First-principles data

| Compound | Case | Theory | Remark | Result |
|---|---|---|---|---|
| amorphous InGaZnO<sub>4</sub> generated with a cooling rate of 270 K/ps | In atom (bonded to 6 O at 2.15 to 2.33 Å), defect-free, melt-quenched sample 1 | r2SCAN with semicore states | such values missed their lab check, which had only other elements; a learned potential made the glass; the sign means little, as η is near 1 | quadrupole coupling C_Q of ¹¹⁵In -165 MHz |
| diamond cubic silicon | interstitial Mn atom, charge 0, spin 3/2, about C3v symmetry, nucleus: Mn with 10 Si at 2.42 to 2.79 Å, part of the defect and with the most spin | DD-PBE0 on HSE06 geometries | transition-metal guests' couplings missed their lab check; the orbital term is left out, and may be large | isotropic ⁵⁵Mn hyperfine coupling a -113 MHz; axial ⁵⁵Mn hyperfine coupling b (A∥ = a + 2b) 11.6 MHz |
| Y-O bond breaking by acid hydrolysis (H<sub>3</sub>O⁺, aqueous) in the Y(OH)F(H<sub>2</sub>O)-OY(OH)<sub>2</sub>(H<sub>2</sub>O) cluster model of Y<sub>2</sub>O<sub>3</sub> | 3 more waters included explicitly, 1 mol dm⁻³ etchant, proceeds by hydrolysis | PBE0-D3(BJ)/SMD//B3LYP-D4 | this method missed its lab check; the metal has fewer neighbors than in many solids, so may react far more easily than its film; the metal may hold too few waters; ωB97M-V's barriers on metals are below measured ones; forms with a further bridge, which can be much lower, were left out | Gibbs energy barrier at 25 °C (largest rise from the reactants or any minimum reached first) 44.4 kJ/mol; log10 of the Eyring rate per bond in s⁻¹ (25 °C, 1 mol/L of etchant) 5.0 |
| amorphous multicomponent oxide with In, Ga and Zn cations in a mole ratio of 1:1:2 | O atom (bonded to 2 In and 1 Ga; 2.72 Å from the defect) at an O vacancy holding one H (charge -1; as H on metal; the missing O was bonded to 2 Ga and 1 Zn; nearest metals In at 1.8 Å, Zn at 2.1 Å, Ga at 2.7 Å, In at 3.0 Å and Ga at 3.1 Å) | DFT (r2SCAN) | such values missed their lab check; a learned potential made the glass; it may ionize in a larger cell; metals trap two of the electrons, and in HSE06 such forms are almost never as stable as charge +1 | quadrupole coupling C_Q of ¹⁷O 4.60 MHz; field-gradient asymmetry η 0.32 |
| amorphous multicomponent oxide with In, Ga and Zn cations in a mole ratio of 1:4:1 | hydroxyl's O at interstitial H (charge -1; with two electrons trapped on metals) | LAK ΔSCF on r2SCAN geometries | a learned potential made the glass; without the cell's charged background, about 0.2 eV higher per unit of positive charge; some sites may ionize in a larger cell; some sites include a lasting rearrangement of the glass; most sites are probably less stable than at charge +1 | core-level O 1s binding-energy shift (relative to its element's mean in the defect-free film, mean over 8 sites) 1.06 eV; core-level O 1s binding-energy shift (relative to its element's mean in the defect-free film, lowest of 8 sites) 0.03 eV; core-level O 1s binding-energy shift (relative to its element's mean in the defect-free film, highest of 8 sites) 1.50 eV |
| the gas-phase dissociative electron attachment e⁻ + TaCl4(OCH2CF3) → TaCl4 + OCH2CF3⁻ | - | PBE0-D3(BJ)//ωB97X-D3(BJ) | not checked against measurements | thermochemical threshold energy at 0 K 1.55 eV |
| bare Cu(111) | surface Cu atom (bonded to 9 Cu, and to Ti of the adsorbate; 0.2 Å below the adsorbate-free surface's top heavy atom) beside intact adsorbed TiBr4, coverage 1.14 per nm² | r2SCAN on r2SCAN+rVV10 geometries | - | Bader charge of Cu (ground state) -0.35 e; Bader charge of Cu (with the core hole, counting its charge) 0.10 e |
| hexagonal gallium nitride | defect pair of Fe replacing Ga and a N monovacancy, charge +3, spin 5/2, about C3v symmetry, nucleus: N with 1 Fe at 1.90 Å and 3 Ga at 1.94 to 2.00 Å, 1.9 Å from the atom with the most spin, mean of 3 alike | hybrid DFT (HSE06) | - | isotropic ¹⁴N hyperfine coupling a 3.73 MHz; axial ¹⁴N hyperfine coupling b (A∥ = a + 2b) 0.71 MHz; quadrupole coupling eQVzz/h of ¹⁴N -0.81 MHz; field-gradient asymmetry η 0.74; net spin on the atom (in its Voronoi cell) 0.194 electrons; net s spin on the atom (in its PAW sphere) 0.008 electrons |